Calculated properties

Calculations on inward diffusion of O at the N-terminated ε-TaN(10-11) surface (the most weakly bound atom of an adsorbed layer of 4.8 O atoms/nm² (4 per cell), with the others left on the surface, from its most stable site up to 2.15 Å deep to that 2.15 to 4.3 Å deep) with rev-vdW-DF2 + harmonic transition-state theory (remark: not checked against measurements; metastable, as a structure with another adatom moved lies lower; the saddle leads to a state with a displaced host atom) yield a log₁₀(k/s⁻¹) at 200 °C of -16.2, a log₁₀(k/s⁻¹) at 300 °C of -11.0 and a log₁₀(k/s⁻¹) at 400 °C of -7.4.